HSE06 hybrid DFT predicts that a vacancy of B next to interstitial H in BN (F-43m) (charge 0, spin 1, about C3v symmetry, nucleus: B with 4 N at 1.53 to 1.58 Å, 1.53 Å from the atom with the most spin, mean of 6 alike) (remark: in a test radical the isotropic part was over 25% off the all-electron value) has a ¹¹B Fermi contact term A_iso of -7.18 MHz and a ¹¹B anisotropic hyperfine constant b (A∥ = a + 2b) of 1.40 MHz.